First-principles data

## K2AgYb3S6 (C2/m)
r2SCAN results
remark: doubtful
formation energy: -1.66 eV per atom

## MgZrNi2Sb2 (R3m)
LDA results
formation energy: -0.57 eV per atom